DFT results

optB88-vdW//rev-vdW-DF2 predicts that cyclo[C(CH2CH2)CHCHCHCH](ads) + O(ads) → cyclo[C(CH2CH)CHCHCHCH](ads) + OH(ads) on Ir(100) (remark: the same calculation in rev-vdW-DF2 missed its lab check; a lower minimum lies just before the saddle) has an activation barrier with respect to the separately adsorbed reactants of 0.80 eV. r2SCAN+rVV10//rev-vdW-DF2 gives *Pt(CH3)F5 + *H → *PtF5 + *CH4 on Pt(111) (remark: the same calculation in rev-vdW-DF2 missed its lab check; the saddle is only one stage's, and another may be higher; DFT didn't follow the whole path) an activation barrier with respect to the separately adsorbed reactants of 1.95 eV. r2SCAN+rVV10//rev-vdW-DF2 gives the reaction WF6* + H* → WF5* + HF* on Si-terminated tetragonal WSi2(112) precovered with 7.2 H per nm² (1.24 nm² cell) (remark: the same calculation in rev-vdW-DF2 missed its lab check on clean surfaces' barriers; the layer rearranges into a higher form than its reference, and a lower one may exist; only an estimate, as no saddle converged) an activation barrier with respect to the separately adsorbed reactants of 2.82 eV. r2SCAN+rVV10//rev-vdW-DF2 predicts that the reaction RuCp2* + O* → Ru(Cp)* + cyclo[CH(O)CHCHCHCH]* on Ru(10-15) precovered with 8.9 O per nm² (1.69 nm² cell) (remark: the same calculation in rev-vdW-DF2 missed its lab check on clean surfaces' barriers; the layer rearranges into a higher form than its reference, and a lower one may exist; an adsorbate's ring lies on the surface, and has nearly left its metal; the layer rearranges into a lower form than its reference; the layer has a lower arrangement that the search missed; the barrier may be far too high, as the path may not begin at the reactant's lowest pose; the search may have missed a lower arrangement of the layer; the barrier may be too low, as DFT didn't follow the whole path; a lower path may have been missed; only an estimate, as no saddle converged) has an activation barrier with respect to the separately adsorbed reactants of 2.71 eV.